DFT results

PBEsol predicts that Sb 5-mer on clean Si(100) reconstructed p(2×2) with buckled dimers (lowest form found, unreacted with the surface) (remark: the same calculation in r2SCAN+rVV10 missed its lab check; the intact adatom is only metastable) has a cluster binding energy per atom vs. separated adatoms on the surface (positive = bound) of 0.28 eV and a detachment energy of one atom to an isolated adatom of -0.51 eV.